compound  case  functional  conduction band minimum below the vacuum level [eV]
stannite-type Cu2HgSiTe4  (110) surface plane, top layer a half-occupied layer of Cu, then Te, from the bulk band edges  r2SCAN+rVV10  4.68